PBE+D3(BJ) run on Al2O3 (alumina) in R-3, (11-20) facet, slab thickness = 4.8 Å finished: E_vac − E_VBM = 6.90 eV
PBE run on (10-10)-oriented wurtzite gallium nitride surface, slab thickness = 8.4 Å finished: E_vac − E_VBM = 5.64 eV; vs experimental value: GaN (P63mc): ionisation energy 7.5 eV (p-type; sum of electron affinity and band gap)
PBEsol run on (11-20)-oriented Ni2ScLuSb2 surface in R3m, slab thickness = 4.3 Å finished: E_vac − E_VBM = 3.73 eV
PBEsol run on (010)-oriented GaInPAs surface in Cm, slab thickness = 4.1 Å finished: E_vac − E_VBM = 5.30 eV